DFT results

B3LYP run on LuScO3 (R3m), on the lattice of GaScO3 finished: calculated lowest direct bandgap = 5.538 eV